DFT results

Q: What does r2SCAN give for CaCoN3 (#12)?
A: The hole mass (at 2° from the normal to the ab plane) is 0.49 m_e, the hole mass (at 2° from a) is 3.2 m_e and the hole mass (along b) is 6.0 m_e.

Q: What does r2SCAN give for LiPr4CuO8 (Cmmm)?
A: The hole mass (along b) is 0.88 m_e, the hole mass (along a) is 6.5 m_e and the hole mass (along c) is 7.7 m_e.